crystal & space group & case & theory & remark & result \\
\hline
RbKMg$_2$Bi$_2$ & P4mm, tetragonal & neutral vacancy on the Mg sublattice (VMg), relative to the pure elements, supercell of 24 atoms & PBEsol & doubtful & formation energy 2.1 eV \\
PuBr$_3$ & Cmcm, orthorhombic & - & HSEsol & - & largest spin moment on one atom 4.812 μB \\
RuNi$_4$Al$_5$ & C2/m, monoclinic & (100) surface plane, 5.9 Å thick film & r2SCAN & - & work function 4.4 eV \\
HgZn$_2$Se$_3$ & Cc, monoclinic & S-on-Se substitution (SSe) (site 2 of 3), 1 out of 18 & HSE06 & - & calculated widest gap near the Fermi level 1.414 eV; calculated gap between filled and empty levels 1.414 eV \\